Simulation summary

compound & system & functional & remark & result \\
\hline
crystalline HfZr on amorphous HfO2 with 4.5 O/nm² between them & - & r²SCAN with HSE06 band edges & a learned potential made the glass; doubtful & p-type barrier height 4.418 eV \\
amorphous Hf0.9Al0.1O1.95 on GaN & - & r2SCAN & a learned potential made the glass & dielectric film density 8.418 g cm⁻³; optical dielectric constant of the insulator 3.997 \\
cubic Y$_{2}$O$_{3}$(110) contacted by cubic Nb$_{3}$Pt(110) & - & r²SCAN+rVV10 with HSE06 band edges & this method failed a lab check: a barrier's change between two metals on one substrate & n-type barrier height 0.95 eV; p-type barrier height 4.72 eV \\
AuCu on BP(110) & - & r²SCAN with HSE06 band edges & this method failed its lab check & n-type barrier height 1.23 eV; p-type barrier height 0.72 eV \\
Cr$_{3}$Si/Si(001) Schottky junction, with Ba segregation & - & r2SCAN & - & interfacial energy 1.55 J m-2 \\
cubic Cu(111)/hexagonal BN(0001) junction & - & r²SCAN+rVV10 & this method failed a lab check: work of separation & ideal work of separation (W$_{sep}$) 0.51 J m-2 \\
BaTi$_{0.5}$Hf$_{0.5}$O$_{3}$–SrSnO$_{3}$ heterointerface on KNbO$_{3}$(001) & - & a dielectric-dependent hybrid + SOC & this method failed a lab check: barrier for electrons & barrier height for electrons going from BaTi0.5Hf0.5O3 to SrSnO3 -0.345 eV \\
H interstitial at the Ti$_{5}$Si$_{3}$/Si interface with Ti$_{5}$Si$_{3}$(10$\bar{1}$1) ∥ Si(001) & 0.56×10¹⁴ per cm² & r2SCAN & an idealized interface; this method failed its lab check & Schottky barrier height change for electrons relative to the clean interface 0.00 eV \\
CaSi$_{2}$/AlGaN$_{2}$(0001) Schottky junction & - & r2SCAN & - & interfacial energy 0.85 J m-2 \\
Pnma CaMnO3(010) on Fm-3m PrN(100) & - & r²SCAN+rVV10 with HSE06 band edges & 4f levels left out & barrier height for holes going from CaMnO$_{3}$ to PrN -1.61 eV; barrier height for electrons going from PrN to CaMnO$_{3}$ -0.11 eV \\
LaZn$_{5}$/Ge(111) Schottky junction & - & r²SCAN with HSE06 band edges & this method failed its lab check & n-type barrier height 0.43 eV; p-type barrier height 0.22 eV \\
tetragonal Ta$_{4}$N$_{5}$(100)/hexagonal LiPd(10$\bar{1}$0) junction & - & r²SCAN+rVV10 & - & ideal work of separation (W$_{sep}$) 2.75 J m-2; closest atomic contact across the interface 2.04 angstrom; V$_{CPD}$ -0.96 eV \\